Compound, Symmetry, Theory, Mean distance from the Br site to its 3 nearest neighbours [Å]
C6H18Br2N2Pd, C2/m, r2SCAN+rVV10, 2.514